monoclinic HfO2 [P21/c], S on O's site next to Sc on Hf's site, charge 0, spin 1/2, on the O site with 3 Hf at a mean 2.08 Å, about C1 symmetry, nucleus: Sc with 6 O at 2.06 to 2.39 Å and 1 S at 2.41 Å, part of the defect, 2.41 Å from the atom with the most spin / DD-PBE0 on HSE06 geometries (remark: transition-metal guests' couplings missed their lab check; this charge is never the stable one) / Fermi contact hyperfine coupling of ⁴⁵Sc: 11.4 MHz / ⁴⁵Sc dipolar hyperfine coupling constant T (A∥ = a_iso + 2T): 4.86 MHz
wurtzite GaN [P63mc], Ca on Ga's site next to Sc on Ga's site, charge +1, spin 1, about Cs symmetry, nucleus: Sc with 4 N at 2.02 to 2.08 Å, part of the defect, 4.84 Å from the atom with the most spin / r2SCAN on HSE06 geometries (remark: transition-metal guests' couplings missed their lab check) / Fermi contact hyperfine coupling of ⁴⁵Sc: -0.29 MHz / ⁴⁵Sc dipolar hyperfine coupling constant T (A∥ = a_iso + 2T): -0.09 MHz